Formula; Theory; Remark; Result
Nb(110) on LiGaO2(010) (β-NaFeO2 structure); r2SCAN+rVV10 with HSE06 band edges; -; n-type Schottky barrier height 0.83 eV
α-Ga₂O₃(0001)–Lu₅Si₃ interface; r2SCAN with HSE06 band edges; this method failed its lab check; "n-type Schottky barrier height -0.42 eV; p-type Schottky barrier height 5.05 eV"
diamond(111)–Hf₅Si₃ interface; r2SCAN with HSE06 band edges; this method failed its lab check; "n-type Schottky barrier height 4.14 eV; p-type Schottky barrier height 1.16 eV"
R32 Ni3Se2(01-12) on P21/m TiS3(001); r2SCAN+rVV10 with HSE06 band edges; this method failed a lab check: a barrier's change between two metals on one substrate; "n-type Schottky barrier height 0.35 eV; p-type Schottky barrier height 0.73 eV"